Calculated properties

monoclinic hafnium dioxide [P21/c], Cr replacing Hf (Cr(Hf)), charge 0, spin 1, about C1 symmetry, nucleus: Cr with 6 O at 1.80 to 2.28 Å, part of the defect and with the most spin; HSE06 (remark: transition-metal guests' couplings missed their lab check; the orbital term is left out, and may be large); isotropic ⁵³Cr hyperfine coupling a: 29.5 MHz; axial ⁵³Cr hyperfine coupling b (A∥ = a + 2b): -12.6 MHz